First-principles data

[the study of a defect (r2SCAN, along one configuration coordinate)] MgB7 (Imma), Cr on B's site: full width at half-maximum (FWHM) of the defect-related PL band at room temperature = 0.37 eV, HR factor of the defect = 5.1
[the study of a defect (r2SCAN+rVV10, along one configuration coordinate)] In3AlAs4 (P-43m), Ag on In's site: full width at half-maximum (FWHM) of the defect-related PL band at room temperature = 0.16 eV
[the study of a defect (r2SCAN, along one configuration coordinate)] ordered Ga0.125Al0.875N (Cm), substitutional Hg impurity at the Al site: full width at half-maximum (FWHM) of the defect-related PL band at room temperature = 0.47 eV, HR factor of the defect = 6.4
[the study of a defect (r2SCAN, along one configuration coordinate)] ordered CuAlSe1.5S0.5 (C2), substitutional Fe impurity at the Al site: full width at half-maximum (FWHM) of the defect-related PL band at room temperature = 0.17 eV
[the study of a defect (r2SCAN, along one configuration coordinate)] lithium triniobate (P21/c), substitutional Ru impurity at the Nb site: full width at half-maximum (FWHM) of the defect-related PL band at room temperature = 0.58 eV, HR factor of the defect = 6.8
[the study of a defect (r2SCAN, along one configuration coordinate)] ZnIn2SnP4 (I-42m), substitutional Pd impurity at the In site: full width at half-maximum (FWHM) of the defect-related PL band at room temperature = 0.23 eV, HR factor of the defect = 6.2
[the study of a defect (r2SCAN+rVV10, along one configuration coordinate)] Ba3TaAs3O (Pnma), substitutional Pb impurity at the As site: full width at half-maximum (FWHM) of the defect-related PL band at room temperature = 0.25 eV, HR factor of the defect = 8.1
[the study of a defect (r2SCAN, along one configuration coordinate)] tetragonal LaVO4 (I41/amd), Mn on V's site: full width at half-maximum (FWHM) of the defect-related PL band at room temperature = 0.67 eV, HR factor of the defect = 9.7
[the study of a defect (r2SCAN+rVV10, along one configuration coordinate)] AgMg2InTe4 (I-42m), substitutional P impurity at the Te site: full width at half-maximum (FWHM) of the defect-related PL band at room temperature = 0.26 eV, HR factor of the defect = 9.8
[the study of a defect (r2SCAN+rVV10, along one configuration coordinate)] ordered CdTe0.5Se0.5 (P-4m2), substitutional Ge impurity at the Te site: full width at half-maximum (FWHM) of the defect-related PL band at room temperature = 0.29 eV, HR factor of the defect = 20.1
[the study of a defect (r2SCAN, along one configuration coordinate)] In4GeS4 (Pa-3), Mg on In's site: full width at half-maximum (FWHM) of the defect-related PL band at room temperature = 0.43 eV, HR factor of the defect = 27.0
[the study of a defect (r2SCAN+rVV10, along one configuration coordinate)] vanadium pentoxide (C2/m), substitutional Fe impurity at the vanadium site: full width at half-maximum (FWHM) of the defect-related PL band at room temperature = 0.60 eV, HR factor of the defect = 10.9
[the study of a defect (r2SCAN, along one configuration coordinate)] cubic Zn2Ti3O8, substitutional Li impurity at the Zn site: full width at half-maximum (FWHM) of the defect-related PL band at room temperature = 0.72 eV, HR factor of the defect = 19.7
[the study of a defect (r2SCAN+rVV10, along one configuration coordinate)] ordered MgTe0.5Se0.5 (R3m), substitutional N impurity at the Te site: full width at half-maximum (FWHM) of the defect-related PL band at room temperature = 0.36 eV, HR factor of the defect = 15.6
[the study of a defect (r2SCAN, along one configuration coordinate)] YAM (P21/c), substitutional Cu impurity at the Al site: full width at half-maximum (FWHM) of the defect-related PL band at room temperature = 0.70 eV, HR factor of the defect = 16.0
[the study of a defect (r2SCAN, along one configuration coordinate)] Cu2GeTeS2 (Imm2), substitutional Mo impurity at the Cu site: full width at half-maximum (FWHM) of the defect-related PL band at room temperature = 0.19 eV, HR factor of the defect = 6.4
[the study of a defect (r2SCAN, along one configuration coordinate)] ordered LiTa0.125Nb0.875O3 (R3), substitutional vanadium impurity at the Nb site: full width at half-maximum (FWHM) of the defect-related PL band at room temperature = 0.71 eV, HR factor of the defect = 14.9
[the study of a defect (r2SCAN, along one configuration coordinate)] MgCdSi2P4 (I-4), Ir on Si's site: full width at half-maximum (FWHM) of the defect-related PL band at room temperature = 0.26 eV, HR factor of the defect = 6.5
[the study of a defect (r2SCAN, along one configuration coordinate)] ordered Hf0.75Ti0.25O2 (I-42m), substitutional Tl impurity at the Hf site: full width at half-maximum (FWHM) of the defect-related PL band at room temperature = 0.75 eV, HR factor of the defect = 32.2
[the study of a defect (r2SCAN, along one configuration coordinate)] TeSO4 (Cc), substitutional Ga impurity at the Te site: full width at half-maximum (FWHM) of the defect-related PL band at room temperature = 0.72 eV, HR factor of the defect = 30.8
[the study of a defect (r2SCAN+rVV10, along one configuration coordinate)] Ag2HgSiTe4 (I-42m), substitutional Co impurity at the Ag site: full width at half-maximum (FWHM) of the defect-related PL band at room temperature = 0.21 eV, HR factor of the defect = 9.9
[the study of a defect (r2SCAN, along one configuration coordinate)] GeNb2O6 (C2/c), substitutional Ti impurity at the Nb site: full width at half-maximum (FWHM) of the defect-related PL band at room temperature = 0.58 eV, HR factor of the defect = 11.3
[the study of a defect (r2SCAN, along one configuration coordinate)] indium monosulfide (Pnnm), substitutional Mg impurity at the In site: full width at half-maximum (FWHM) of the defect-related PL band at room temperature = 0.44 eV, HR factor of the defect = 23.4
[the study of a defect (r2SCAN, along one configuration coordinate)] ordered AgGaSe0.5S1.5 (C2), substitutional Co impurity at the Ga site: full width at half-maximum (FWHM) of the defect-related PL band at room temperature = 0.20 eV